Calculated properties

r²SCAN predicts that ThUC$_2$ (R$\bar{3}$m) has a volumetric mass density of 12.15 g/cm3, a decomposition energy (negative if stable) of -17 meV/atom, a cohesive energy of 7.02 eV atom⁻¹ and a density of states at the Fermi level of 0.46 per eV per atom. r²SCAN gives Hf$_7$RuO$_{16}$ (P1) a volumetric mass density of 9.97 g/cm3, a decomposition energy (negative if stable) of 77 meV/atom and a cohesive energy of 7.41 eV atom⁻¹. r2SCAN+rVV10 predicts that CdZn$_2$TeSe$_2$ (Cmc2$_1$) has a volumetric mass density of 5.61 g/cm3, a decomposition energy (negative if stable) of 31 meV/atom and a cohesive energy of 2.78 eV atom⁻¹. r²SCAN gives Cu$_7$Mn$_{11}$O$_{24}$ (P1) a volumetric mass density of 5.57 g/cm3, a decomposition energy (negative if stable) of 14 meV/atom and a cohesive energy of 4.77 eV atom⁻¹.